Calculated properties

Task: estimate the WC result for the (11-20) surface plane of AuAg (P-6m2) (8.6 Å thin film).
Answer: DOS near E<sub>F</sub> (about ±0.2 eV) 0.345 states/eV per atom

Q: What does HSE06 hybrid DFT give for the (001) surface plane of Rh<sub>3</sub>Ni<sub>2</sub>CuAl<sub>6</sub> (C2/m) (18.7 Å thin film)?
A: The DOS near E<sub>F</sub> (about ±0.2 eV) is 0.303 states/eV per atom.

Q: What does r2SCAN+rVV10 give for the (110) surface plane of Sc<sub>5</sub>PtNi<sub>4</sub> (P4/mmm) (8.9 Å thin film) (remark: doubtful)?
A: The DOS near E<sub>F</sub> (about ±0.2 eV) is 0.650 states/eV per atom.

Q: What does r2SCAN+SOC give for PdNi<sub>2</sub>Sn<sub>4</sub> (C2/m)?
A: The DOS near E<sub>F</sub> (about ±0.2 eV) is 0.363 states/eV per atom.

Q: What does GGA-PBEsol give for the (110) surface plane of Sc<sub>2</sub>PdAg (P4/mmm) (14.1 Å thin film) (remark: doubtful: the k-mesh, or the interpolation on it, may be too coarse)?
A: The DOS near E<sub>F</sub> (about ±0.2 eV) is 0.816 states/eV per atom.

Q: What does GGA-PBEsol give for a (10-11)-oriented film of Cr<sub>2</sub>Rh<sub>2</sub>C (roughly 9 angstroms thick, using the ordered phase's crystallographic axes, outermost chromium atoms replaced by molybdenum)?
A: The DOS near E<sub>F</sub> (about ±0.2 eV) is 0.995 states/eV per atom.

Task: estimate the HSE12s result for the (010) surface of Zr2Ru3PdSi3 (Amm2) (10.9 Å film).
Answer: DOS near E<sub>F</sub> (about ±0.2 eV) 0.472 states/eV per atom

Q: What does r2SCAN meta-GGA give for the (11-20) surface of Sn3P4 (R-3m) (4.1 Å film) (remark: doubtful)?
A: The DOS near E<sub>F</sub> (about ±0.2 eV) is 0.364 states/eV per atom.

Task: estimate the HISS result for the (100) surface plane of Fe<sub>4</sub>CoPt<sub>3</sub> (I4/mmm) (3.8 Å thin film) (remark: doubtful: the cells may be in different spin or electronic states, so their differences needn't come from the stated change).
Answer: DOS near E<sub>F</sub> (about ±0.2 eV) 0.254 states/eV per atom, spin polarization near the Fermi level -13.25 % and maximum local spin moment 3.631 Bohr magnetons

Task: estimate the r2SCAN meta-GGA result for the (010) surface plane of Ba<sub>2</sub>Cu<sub>2</sub>BiS<sub>5</sub> (C2/m) (4.0 Å thin film).
Answer: DOS near E<sub>F</sub> (about ±0.2 eV) 0.502 states/eV per atom

Task: estimate the MS-PBEl result for a free-standing 2D crystal of V<sub>3</sub>Te<sub>2</sub> (I4/mmm) (3 monolayers).
Answer: DOS near E<sub>F</sub> (about ±0.2 eV) 0.708 states/eV per atom

Task: estimate the r2SCAN+SOC result for the (110) surface plane of MgAgBi (F-43m) (11.7 Å thin film).
Answer: DOS near E<sub>F</sub> (about ±0.2 eV) 0.160 states/eV per atom

Q: What does vdW-DF-cx give for ScTiSi (P4/nmm)?
A: The DOS near E<sub>F</sub> (about ±0.2 eV) is 0.864 states/eV per atom.

Q: What does r2SCAN meta-GGA give for a (010)-oriented film of MgNi<sub>5</sub> (~11 Å thick, outermost Ni replaced by Pt)?
A: The DOS near E<sub>F</sub> (about ±0.2 eV) is 0.750 states/eV per atom, the spin polarization near the Fermi level is -49.82 % and the maximum local spin moment is 0.682 Bohr magnetons.

Q: What does r2SCAN meta-GGA give for the (11-20) surface of NiCu3Al6 (P3m1) (8.2 Å film)?
A: The DOS near E<sub>F</sub> (about ±0.2 eV) is 0.255 states/eV per atom.

Q: What does r2SCAN+SOC give for SrMg<sub>4</sub>Ga<sub>2</sub> (Cmmm)?
A: The DOS near E<sub>F</sub> (about ±0.2 eV) is 0.391 states/eV per atom.

Task: estimate the GGA-PBEsol result for a (100) film of Zr2AlSi2 (about 8 Å thick (on the ordered crystal's own axes)).
Answer: DOS near E<sub>F</sub> (about ±0.2 eV) 0.566 states/eV per atom

Task: estimate the BEEF-vdW result for the (110) surface plane of Ca<sub>2</sub>ScPd<sub>3</sub> (P4/mmm) (9.5 Å thin film).
Answer: DOS near E<sub>F</sub> (about ±0.2 eV) 0.462 states/eV per atom

Task: estimate the BEEF-vdW result for CoNi (P-6m2).
Answer: DOS near E<sub>F</sub> (about ±0.2 eV) 1.029 states/eV per atom, ⟨v<sub>F</sub>⟩ 3.211 10⁵ m/s, spin polarization near the Fermi level -72.37 % and maximum local spin moment 1.658 Bohr magnetons
Experiment gives CoNi (Fm-3m) an ordered moment of 1.8 μB (for Co, neutron diffraction).

Q: What does r2SCAN+D3(BJ)-ATM+SOC give for La<sub>6</sub>GaSb<sub>2</sub> (P-62m)?
A: The DOS near E<sub>F</sub> (about ±0.2 eV) is 1.172 states/eV per atom.

Task: estimate the HSE06 hybrid DFT result for the (11-20) surface plane of La<sub>2</sub>NiCuGe<sub>2</sub> (P-6m2) (4.2 Å thin film).
Answer: DOS near E<sub>F</sub> (about ±0.2 eV) 0.699 states/eV per atom

Q: What does GGA-PBEsol give for the (311) surface plane of L12 Fe<sub>3</sub>Ga (5.4 Å thin film)?
A: The DOS near E<sub>F</sub> (about ±0.2 eV) is 0.862 states/eV per atom, the spin polarization near the Fermi level is -49.49 % and the maximum local spin moment is 2.734 Bohr magnetons.

Task: estimate the r2SCAN+rVV10 result for the (100) surface plane of Y<sub>2</sub>NBi (P4/nmm) (11.3 Å thin film).
Answer: DOS near E<sub>F</sub> (about ±0.2 eV) 0.106 states/eV per atom

Task: estimate the HISS result for the (100) surface plane of Fe<sub>2</sub>Ir (C2/m) (12.5 Å thin film).
Answer: DOS near E<sub>F</sub> (about ±0.2 eV) 0.246 states/eV per atom, spin polarization near the Fermi level -0.95 % and maximum local spin moment 3.390 Bohr magnetons

Task: estimate the r2SCAN+SOC result for the (11-20) surface of BaPdP (P63/mmc) (10.4 Å film) (remark: doubtful).
Answer: DOS near E<sub>F</sub> (about ±0.2 eV) 0.719 states/eV per atom

Q: What does GAM give for the (100) surface of SrPtGa3 (Cmcm) (12.6 Å film) (remark: doubtful)?
A: The DOS near E<sub>F</sub> (about ±0.2 eV) is 0.385 states/eV per atom.

Task: estimate the HSE06 hybrid DFT result for BaScAs (P4/nmm).
Answer: DOS near E<sub>F</sub> (about ±0.2 eV) 0.477 states/eV per atom

Task: estimate the r2SCAN meta-GGA result for the (100) surface plane of NbW<sub>4</sub> (C2/m) (19.4 Å thin film).
Answer: DOS near E<sub>F</sub> (about ±0.2 eV) 0.489 states/eV per atom

Q: What does HSE06 hybrid DFT give for the (10-10) surface plane of IrGa<sub>2</sub> (P-62m) (6.1 Å thin film) (remark: doubtful)?
A: The DOS near E<sub>F</sub> (about ±0.2 eV) is 0.430 states/eV per atom.

Q: What does HLE17 give for a (110)-oriented film of SnAu (~15 Å thick, outermost Sn replaced by Al)?
A: The DOS near E<sub>F</sub> (about ±0.2 eV) is 0.445 states/eV per atom.

Task: estimate the r2SCAN+SOC result for the (100) surface plane of LaIrPdGa<sub>2</sub> (P4/nmm) (8.5 Å thin film).
Answer: DOS near E<sub>F</sub> (about ±0.2 eV) 0.577 states/eV per atom

Task: estimate the DFT-LDA result for a (100)-oriented film of NbNi<sub>8</sub> (approximately 11 Å thick, {110} in cubic notation, with copper replacing the outermost nickel).
Answer: DOS near E<sub>F</sub> (about ±0.2 eV) 1.069 states/eV per atom